BaPo (Fm-3m) / r²SCAN shifted to the HSE06 gap+SOC / long-wavelength refractive index: 2.53 / high-frequency dielectric constant: 6.41 / real refractive index (589 nm): 3.01 / direct absorption onset at α = 1 μm⁻¹: 1.87 eV / computed optical absorption onset relative to Eg: 0.53 eV / direct absorption onset at α = 10 μm⁻¹: 2.35 eV